DFT results

With DD-PBE0 on HSE06 geometries, we obtain for Ir on Ga's site in zinc-blende GaAs [F-43m] (charge 0, spin 1, about Cs symmetry, nucleus: As with 1 Ir at 2.40 Å and 3 Ga at 2.45 to 2.49 Å, 2.4 Å from the atom with the most spin, mean of 2 alike) (remark: the ground state is unsure) a quadrupole coupling constant e²qQ/h of ⁷⁵As of 24.9 MHz and an atomic spin population (Voronoi partitioning) of 0.131 electrons.